Computed values

Task: estimate the SCAN result for Cs₂CuBrCl₆ in No. 139 (+4.5% shear, axes [001] and [100]).
Answer: computed band gap 0.91 eV

Q: What does HLE17 give for BaAg₂ in No. 74 (lattice fixed to that of BaZn₂)?
A: The density of states within about 0.4 eV of the Fermi level is 0.468 states/eV per atom.

Task: estimate the SevenNet-l3i5 (machine-learned potential) result for CrPt₂Zn in No. 123 (remark: doubtful: it relaxed to a cell whose proportions differ from the given one's by over 8%).
Answer: volume 14.5 Å³ per atom

Task: estimate the r2SCAN result for RuCu₅Pd₃ in No. 44.
Answer: net magnetic moment 0.30 μB per atom

Q: What does SG4 give for Nb₂Ru₅Al in No. 47 (lattice fixed to that of Nb₂Ru₅Co)?
A: The density of states within about 0.2 eV of the Fermi level is 0.932 states/eV per atom.

Q: What does N12 give for Sc3Hf2N4 in R-3m?
A: The computed band gap is 0.00 eV.

Q: What does HSE12 give for Pt₂PdNi₃ in No. 156 (remark: doubtful)?
A: The volume is 13.8 Å³ per atom.

Task: estimate the LDA result for Al₄NBi₃ in No. 38 (under 4 GPa).
Answer: volume 20.1 Å³ per atom

Task: estimate the PET-OMat-S (machine-learned potential) result for Ti₂IrAl₅ in No. 12.
Answer: bulk modulus 126 GPa

Task: estimate the r2SCAN result for La₅Y₃Sb₈ in No. 166 (+1.5% (0001) biaxial strain).
Answer: lattice constant a 9.237 Å, lattice constant c 21.96 Å, density 5.942 g/cm³, mean distance to the nearest neighbour 3.207 Å, shortest distance from La to its first shell of neighbours 3.233 Å and longest distance from La to its first shell of neighbours 3.290 Å

Q: What does HSE06+D3 give for SnSc6Te10 in R-3m (-1.5% biaxial strain in the (0001) plane)?
A: The strain normal to the (0001) plane is 0.858 %.

Q: What does vdW-DF-C09 give for LaScH₂I₄ in No. 12?
A: The computed band gap is 2.11 eV.